With r2SCAN+SOC, we obtain for Sr on the Ba site in BaLaTi2O6 in P4/mmm (site fraction 1/4) a D(E) averaged from about 0.4 eV below to about 0.4 eV above EF of 0.276 states/eV per atom.